First-principles data

| compound | space group | theory | conduction-band effective mass [mₑ] |
|---|---|---|---|
| CsRbHCl | R3m, No. 160 | DFT-PBEsol | 0.50 |
| In2TeS5 | P1, No. 1 | TASK | 1.14 |
| AgAl3AsPTe2 | I212121 | DFT-PBEsol | 0.38 |
| SrCaSe2S2 | Pnc2, No. 30 | vdW-DF-cx | 0.43 |